Calculated properties

r²SCAN run on InGaZnO4 in a low-density amorphous state at 5.53 g/cm³, Ga atom (bonded to 4 O; 3.10 Å from the defect) at an O vacancy holding one H (charge -1; as H on metal; the missing O was bonded to 1 In, 1 Ga and 1 Zn; nearest metals Ga at 1.8 Å, Zn at 1.9 Å, In at 2.6 Å, Ga at 2.8 Å and Ga at 3.4 Å) (remark: not checked against measurements; a learned potential made the glass; metals trap two of the electrons, and in HSE06 such forms are almost never as stable as charge +1; without the cell's charged background, about 0.2 eV higher per unit of positive charge; with the core hole its sign may differ) finished: initial-state contribution to the Ga 1s binding energy shift from the average over Ga atoms in the defect-free film = 0.19 eV, initial-state chemical shift of the Ga 1s XPS binding energy from the same atom's defect-free value = 0.21 eV
ωB97X-D3(BJ) run on gaseous RhMe(CO)4⁻, doublet, anion of: tetracarbonyl(methyl)rhodium (remark: the ion is at best metastable) finished: shortest center-to-ligand Rh-C distance = 1.917 Å, largest Rh–C separation between centre and ligand = 2.187 Å, smallest C–Rh–C valence angle = 85 degrees, widest C–Rh–C angle = 178 degrees
RPBE//rev-vdW-DF2 run on SiCl2* → SiCl* + Cl* step on the Si-terminated IrSi(011) slab (axes b < a < c) (remark: not checked against measurements) finished: reaction energy at infinite separation of the adsorbed species = -0.24 eV
DFT-LDA run on lanthanum- and aluminum-doped Pca2_1 HfO2 with the two dopants on 3.12% and 3.12% of the cation sites respectively and 1.56% of the O sites vacant for charge compensation, stress-free, one quasi-random Hf30LaAlO63 cell, uniform polarization reversal with oxygen crossing the cation planes, through Pbcm (remark: not checked against measurements) finished: energy barrier for polarization reversal = 149.7 meV per formula unit, end-point energy difference of the switching path (final minus initial) at fixed dopant arrangement = 2.7 meV per formula unit, half of the polarisation reversal 2P_s along the c-axis = 67.7 μC cm⁻²
B2GP-PLYP-D3(BJ)//ωB97X-D3(BJ) run on gas-phase dissociative electron attachment e⁻ + W(CO)4(NCMe) → W(CO)4⁻ + MeCN, NCMe: acetonitrile (remark: not checked against measurements) finished: thermodynamic energy threshold E_thr at 0 K = -0.26 eV
transition-state theory on optB88-vdW//r²SCAN+rVV10 run on a-Al2O3 (7.2 OH/nm²), reaction Mo(NMe2)4 → Mo(NMe2)3* + NMe2* (with one of the surface's OH pulled off it and onto the Mo in the product's settled form, so that the unit has no bond to the surface; Mo(NMe2)4 = tetrakis(dimethylamido)molybdenum), 1.11 nm² cell, gas at 10 Pa (remark: r2SCAN+rVV10 missed its lab check on sticking probabilities; a higher saddle may lie on the way; a lower, reacted state exists; a product has no bond to the surface, and might desorb; a structure isn't fully relaxed; crowded by its periodic images; one patch of a glass that a learned potential made; other bonds change too; the product can fall back, so it assumes a further step that takes 1 s; the slab has a lower form; with estimated vibrations) finished: log10 of the site-normalised net rate (s⁻¹) at 150 °C, parallel reactions not considered = -9.6, log10 of the site-normalised net rate (s⁻¹) at 250 °C, parallel reactions not considered = -11.2, log10 of the site-normalised net rate (s⁻¹) at 350 °C, parallel reactions not considered = -12.4, log10 of the site-normalised net rate (s⁻¹) at 450 °C, parallel reactions not considered = -13.2
r²SCAN on HSE06 geometries run on beta-silicon nitride, C substituting for N neighboring Ge substituting for Si, charge 0, spin 1/2, on the N site with 3 Si at a mean 1.73 Å, about Cs symmetry, nucleus: N with 2 Si at 1.72 Å and 1 Ge at 1.82 Å, 3.02 Å from the atom with the most spin, mean of 2 alike (remark: in a test radical the isotropic part was over 25% off the all-electron value) finished: isotropic hyperfine parameter A_iso of ¹⁴N = 1.57 MHz, nitrogen-14 anisotropic hyperfine parameter (A∥ − a)/2 = 0.72 MHz
HISS run on a regular O atom near the interface of amorphous Al2O3 on amorphous InGaZn4O7, 1.3 Å into the amorphous Al2O3 from interface 2, total charge +1, reaction: O-H → H on another O, sought towards the channel's middle (remark: one path at one site in one model; the reactants have a lower arrangement; the products have a lower arrangement; not checked against measurements) finished: energy difference between final and initial states, E_f − Ei = -0.11 eV
LAK on r²SCAN geometries run on GaN (P63mc) with Ge on 1.39% of the Ga sites (6.1×10²⁰ cm⁻³), periodic array of neutral dopants, at the undoped r2SCAN lattice, no spin-orbit coupling (remark: the same calculation in HSE06 missed its lab check) finished: calculated energy gap change due to doping, between the band edges of host character = -0.034 eV
harmonic transition-state theory on RPBE//rev-vdW-DF2 run on cleavage of Pt(PF3)4* into Pt(PF3)3* and PF3* on PtSi(011) terminated by Si (axis convention b < a < c) (remark: DFT didn't follow the whole path) finished: common logarithm of the rate constant of the back reaction in s⁻¹ per site, at 300 °C and unit coverages = 3.5, log10 of the reactive sticking probability at 300 °C = -17.6
HSE06 ΔSCF on r²SCAN+rVV10 geometries run on α-cristobalite SiO2(101) surface with 4.9 single silanol groups per nm², C atom (in C9H17HfN2O3; bonded to 3 H and N; one of 4 alike) of the adsorbed product of the step O-Hf(C5H5)(NMe2)2* + O3 → O-Hf(NMe2)2(C5H5O3)* (earlier: HfCp(NMe2)3 binds at O-H and loses NMe2 as HNMe2), coverage 0.61 per nm² (remark: its lab check passed, but had no case like this; the product may have lower forms) finished: C 1s binding energy (referenced to the vacuum level of the adsorbate-free surface, calibrated to one measured line) = 291.08 eV
r²SCAN run on m-hafnia, P substituting for O, on the O site with 4 Hf neighbours at a mean 2.20 Å, net spin 1 μB at charge +4 and 0 μB at charge +3 (remark: it has rearranged away from the named sites; one charge is never the lowest (negative U); the host also self-traps holes; such barriers missed their lab check, and real ones can be far lower) finished: classical hole-capture energy barrier from the crossing of the configuration-coordinate curves, initial charge +3 = 0.01 eV, Marcus barrier for hole capture in charge state +3 = 0.01 eV
scalar-relativistic LDA run on isolated neutral Rb–Cd diatomic system, lowest electronic state found, head-on collision, by centre-of-mass energy (remark: not checked against measurements) finished: apsis of the collision at 1 eV = 2.565 Å, apsis of the collision at 3 eV = 2.220 Å, apsis of the collision at 10 eV = 1.810 Å, apsis of the collision at 30 eV = 1.487 Å, apsis of the collision at 100 eV = 1.170 Å, apsis of the collision at 300 eV = 0.920 Å
PBE0-D3(BJ)//ωB97X-D3(BJ) run on gaseous PCl, name: phosphorus monochloride (remark: not checked against measurements) finished: vertical ionization energy = 9.41 eV, adiabatic ionisation potential (AIP) = 9.27 eV, electron affinity (vertical) = 0.95 eV, adiabatic EA = 1.08 eV, VDE (anion) = 1.22 eV
harmonic transition-state theory on optB88-vdW//rev-vdW-DF2 run on H loss from SiH2N(CH3)2* to give SiHN(CH3)2* and H* on the Si-terminated (10-11) facet of hexagonal-phase MoSi2 (remark: the same calculation in rev-vdW-DF2 missed its lab check on barriers; the surface itself rearranges) finished: log10 of the forward rate constant in s⁻¹ at 200 °C = 13.0, log10 of the forward rate constant in s⁻¹ at 300 °C = 13.1, log10 of the forward rate constant in s⁻¹ at 400 °C = 13.1, common logarithm of the rate constant of the back reaction in s⁻¹ per site, at 300 °C and unit coverages = 8.7
scalar-relativistic LDA run on an isolated pair of neutral Sc and Bi atoms, lowest electronic state found, relative to the separate atoms (remark: not checked against measurements) finished: pair interaction energy at an interatomic distance of 0.7 Å = 768.5 eV, pair interaction energy at an interatomic distance of 0.8 Å = 469.0 eV, pair interaction energy at an interatomic distance of 0.9 Å = 298.9 eV, pair interaction energy at an interatomic distance of 1 Å = 196.8 eV